r²SCAN gives Ga$_{3}$Al$_{3}$P$_{2}$Sb$_{4}$ [P3m1] (+0.75% axial strain in the [11$\bar{2}$0] direction) an energy relative to the unstrained cell of 0.326 meV/atom and a uniaxial stress, positive in tension of 0.630 GPa. PBEsol gives CsGaAsH [P3m1] (remark: doubtful) a static permittivity of 13. LDA predicts that Li2BeSiTe4 [I-4] has a hole mass (harmonic mean over directions) of 0.355 m_e. PBEsol predicts that TiAu$_{2}$Cu [P4mm] has a resistivity times mean free path, ρλ (mean over directions) of 14.50 10⁻¹⁶ Ω m², a resistivity times mean free path, ρλ (in the basal plane) of 14.34 10⁻¹⁶ Ω m² and a resistivity times mean free path, ρλ (along c) of 14.84 10⁻¹⁶ Ω m². PBEsol gives SrCdCu4O6 [Pmm2] a mean distance from Cd to its 8 nearest neighbours of 2.543 Å. HSE06 predicts that TaNb$_{3}$B$_{2}$C$_{2}$ [Cm] (remark: doubtful: the cell and its end members may not have kept one structure) has an energy of mixing from TaNb3B4 and TaNb3C4 in the Cm structure of 395.2 meV/atom. PBEsol predicts that VSn$_{2}$S$_{2}$Se$_{4}$ [P3m1] (same cell size and shape as TaSn$_{2}$S$_{2}$Se$_{4}$) has a net moment of 0.1 μB per atom. HSE06 predicts that LaIr3Pt2 [P6/mmm] (remark: without LO-TO splitting) has a top optical phonon of 206 cm⁻¹. LDA gives ScGaAl$_{2}$N$_{4}$ [Cmmm] (+2% (100) biaxial strain, out-of-plane dimension fixed) a calculated smallest direct gap of 2.177 eV. HSE06+D3 predicts that Cu$_{2}$SnBr$_{6}$ [R$\bar{3}$] (P = 4 GPa) has a calculated band gap of 1.8 eV. r²SCAN predicts that SrAgO$_{2}$ [P4/mmm] has a lowest optical phonon at the zone centre (negative if imaginary) of 98.87 cm⁻¹. HSE06 predicts that BaPdPbSi2 [I4mm] (on the lattice of BaPdGeSi2) has a calculated band gap of 0.0 eV. r2SCAN+SOC gives Al4NP2Sb [P-4m2] (-1.6% biaxial strain in the (110) plane) an energy relative to the unstrained cell of 4.931 meV/atom and a mean in-plane stress, positive in tension of -2.642 GPa. PBEsol+D3 predicts that In$_{6}$P$_{3}$As$_{2}$Sb [P$\bar{4}$m2] has a calculated band gap of 0.0 eV. r²SCAN predicts that La3FeSb [P4mm] (remark: doubtful) has a mean distance to the nearest neighbour of 2.699 Å. r²SCAN gives TaTiCrRu [P4mm] a net moment of 0.2 μB per atom.